First-principles data

At the PBEsol level, TaNb2VN4 (space group Pmm2) shows a lowest zone-centre optic mode frequency (negative when imaginary) of 196.7 cm^-1.
At the PET-MAD-S 1.6 (machine-learned potential) level, K2AgPO4 (space group I-42m) shows a lowest zone-centre optic mode frequency (negative when imaginary) of 49.75 cm^-1.
According to HSE06, Sr2CdO3 (space group Imm2) has a lowest zone-centre optic mode frequency (negative when imaginary) of -41.93 cm^-1.
According to rVV10, rhombohedral Li2TiCl6 (space group R-3) has a lowest zone-centre optic mode frequency (negative when imaginary) of 93.51 cm^-1.